Computed values

| Crystal | Space group | Case | Theory | Remark | Result |
|---|---|---|---|---|---|
| HfIrCoGa | F-43m | - | PBEsol+DMFT | - | calculated electronic band gap 0.00 eV |
| Zr5Al2Sb | Fmmm | neutral Al vacancy, 32-atom cell, from the pure elements | PET-OMat-S (machine-learned potential) | - | formation energy E_f 2.46 eV |
| trigonal In3PdCa3Ge2 | P31m, #157 | neutral vacancy on the Ge sublattice, 27-site supercell, all Δμ = 0 relative to the elemental phases | r2SCAN | - | formation energy E_f 1.19 eV |
| monoclinic Ba5B4O10F2 | C2/c, #15 | Si at the B position (site 2 of 2), 1/8 substitution | LDA | - | total spin magnetic moment of the cell 1 μ_B; max. atomic spin moment m_s 0.172 μ_B |
| monoclinic Cr2Ag2SiS6 | C2/m, #12 | (010) surface plane, d_slab = 15.4 Å | HSE12 | not the ground state | net magnetic moment μ 0.55 μ_B/atom |
| rhombohedral CoRh4 | R-3m, #166 | (10-11) surface plane, d_slab = 6.9 Å | PBEsol | - | N(E) within ~0.2 eV of E_F 1.614 states/eV per atom; spin polarization ratio near the Fermi energy -0.79 %; max. atomic spin moment m_s 1.800 μ_B |
| tetragonal InNb5 | P4/mmm, #123 | (110) surface plane, d_slab = 9.6 Å | r2SCAN | - | specific surface energy 2.03 J/m2 |
| Ba2Ca4Bi3F2 | I4/mmm | neutral Bi vacancy (9-fold site), 33-atom cell, from the pure elements | MACE-MPA-0 (machine-learned potential) | - | formation energy E_f 3.66 eV |
| Y2CS | P63/mmc | (11-20) surface, 5.5 Å film | LDA | - | electron affinity (EA) 3.42 eV |
| trigonal Zr3Hf3CN5 | P3m1, #156 | neutral vacancy on the N sublattice (site 5 of 5), 36-atom supercell | r2SCAN | - | N(E) within ~0.4 eV of E_F 0.260 states/eV per atom |
| monoclinic Ge7Si4C | Cm, #8 | neutral antisite Si on the Ge sublattice (site 5 of 7), 36-atom supercell | r2SCAN | - | N(E) within ~0.4 eV of E_F 0.063 states/eV per atom |
| cubic Zn2PdTi | F-43m, #216 | neutral vacancy on the Ti sublattice, 32-atom supercell | r2SCAN | - | N(E) within ~0.4 eV of E_F 0.542 states/eV per atom |
| monoclinic BiAlSr2O6 | P2_1/c, #14 | neutral vacancy on the O sublattice (site 3 of 3), 40-atom supercell | GW (G0W0@r²SCAN) | - | calculated widest gap in the density of states around E_F 2.777 eV; calculated gap between the highest occupied and lowest unoccupied levels 2.777 eV |
| tetragonal NiCu3Co4P4 | I-42m, #121 | - | r2SCAN | - | atomic volume 11.1 Å^3/atom |
| hexagonal AlZnHf4N2 | P-6m2, #187 | (11-20) surface plane, d_slab = 4.8 Å | r2SCAN | - | specific surface energy 2.07 J/m2 |
| trigonal InAuNi2Sb | P3m1, #156 | (11-20) surface plane, d_slab = 8.5 Å | PBEsol | - | N(E) within ~0.2 eV of E_F 0.545 states/eV per atom |
| hexagonal Mg3BN3 | - | Pd at the Mg position (3-fold site), 1/24 substitution | HSE06 | - | calculated widest gap in the density of states around E_F 1.392 eV; calculated gap between the highest occupied and lowest unoccupied levels 1.392 eV; total spin magnetic moment of the cell 2 μ_B; max. atomic spin moment m_s 0.944 μ_B |
| Ta2Nb5 | - | (0001) film, about 13 Å thick ({111} on the underlying cubic axes), with Mo for the outermost Ta | HSE06 | - | workfunction 4.10 eV |
| trigonal Sn3VSe8 | P-3m1, #164 | - | rev-vdW-DF2 | - | N(E) within ~0.4 eV of E_F 0.585 states/eV per atom; spin polarization ratio near the Fermi energy 27.54 %; max. atomic spin moment m_s 1.040 μ_B |
| In3Sn | I4/mmm | (100) surface, 4.7 Å film | HSE06 | doubtful: it includes the strain energy of another functional's geometry | specific surface energy 0.45 J/m2 |
| rhombohedral GaPt3Sc4 | R-3m, #166 | (11-20) surface plane, d_slab = 4.6 Å | PBEsol | - | N(E) within ~0.2 eV of E_F 0.785 states/eV per atom |
| orthorhombic TaK7As4 | Pmn2_1, #31 | neutral vacancy on the K sublattice (9-fold site), 24-site supercell, all Δμ = 0 relative to the elemental phases | r²SCAN+rVV10 | - | formation energy E_f 1.23 eV |
| BaIrRh2In4 | R-3m | - | HSE06 | - | N(E) within ~0.2 eV of E_F 0.417 states/eV per atom |
| trigonal Zn4Mg4S5Se3 | P3m1, #156 | Te at the Se position (site 3 of 3), 1/9 substitution | r²SCAN+rVV10 | - | calculated widest gap in the density of states around E_F 2.025 eV; calculated gap between the highest occupied and lowest unoccupied levels 2.025 eV |